Formula, Space group, Case, Theory, Calculated band gap [eV]
tetragonal PdV5, "P4/mmm, no. 123", on the lattice of Ti5Pd, DFT-HSE06, 0.00
rhombohedral Lu2AsBi, "R-3m, no. 166", on the lattice of La2AsBi, DFT-HSE06, 0.00